{"formula": "low-density non-crystalline InGaZnO4 (mass density 5.53 g/cm³)", "case": "O atom (bonded to 2 In and 1 Ga; 3.81 Å from the defect) at interstitial H (charge +1; as a hydroxyl; nearest metals Ga at 2.3 Å, In at 2.8 Å, In at 2.9 Å, In at 3.2 Å and In at 3.3 Å)", "xc": "HSE06 on r²SCAN geometries", "remark": "such values missed their lab check; a learned potential made the glass", "¹⁷O quadrupole coupling C_Q (eQV_zz/h) [MHz]": 6.27}